r2SCAN predicts that tetragonal InTaNi2 (P4/mmm, No. 123) (on the lattice of AlTaNi2) has a ⟨dNN⟩ of 2.570 angstrom and a ⟨dNN⟩ (In site, 8-fold coordination) of 2.569 angstrom.
PBEsol predicts that half-Heusler NiMnSb (+2.25% biaxial strain in the (001) plane, other dimensions held) has a ⟨dNN⟩ of 2.558 angstrom, a smallest first-neighbour distance of nickel of 2.558 angstrom and a longest Ni–X distance (X = first-shell neighbor) of 2.558 angstrom.
r2SCAN predicts that orthorhombic ordered Si2.5Ge0.5C2 (Imm2, No. 44) (+2% uniaxial strain along [100], other dimensions held) has a ⟨dNN⟩ of 1.951 angstrom, a smallest first-neighbour distance of carbon of 1.896 angstrom and a longest C–X distance (X = first-shell neighbor) of 1.956 angstrom.
r²SCAN+D3(BJ) predicts that triclinic C4H8N10O8 (P-1, No. 2) (+3% biaxial strain in the (001) plane, other dimensions held) has a ⟨dNN⟩ of 1.198 angstrom, a smallest first-neighbour distance of hydrogen of 1.020 angstrom and a longest H–X distance (X = first-shell neighbor) of 1.037 angstrom.
HSE06 gives monoclinic Tl2PbBr4 (C2/m, No. 12) (-3.6% uniaxial strain along [100], other dimensions held) a ⟨dNN⟩ of 3.119 angstrom, a smallest first-neighbour distance of bromine of 2.992 angstrom and a longest Br–X distance (X = first-shell neighbor) of 3.705 angstrom.
r2SCAN gives tetragonal Zr2VSb (P4/mmm, No. 123) (on the lattice of Zr2NbSb) a ⟨dNN⟩ of 3.021 angstrom and a ⟨dNN⟩ (V site, 10-fold coordination) of 3.036 angstrom.
r2SCAN predicts that NaSrHfBiO6 (F-43m) (remark: doubtful) has a ⟨dNN⟩ of 2.217 angstrom and a ⟨dNN⟩ (Hf site, 6-fold coordination) of 2.042 angstrom.
PBEsol gives tetragonal U4Te3O4 (I4/mmm, No. 139) (+4.5% uniaxial strain along [001], other dimensions held) a ⟨dNN⟩ of 2.542 angstrom, a smallest first-neighbour distance of uranium of 2.255 angstrom and a longest U–X distance (X = first-shell neighbor) of 2.360 angstrom.